DFT results

Formula  Case  Method  Near-Fermi-level density of states (DOS, window half-width ≈ 0.4 eV) [states/eV per atom]
Ta2PdS3Se3  Bi_{Se} defect (site 1 of 3) in a sheet, 1 out of 9  r²SCAN  0.178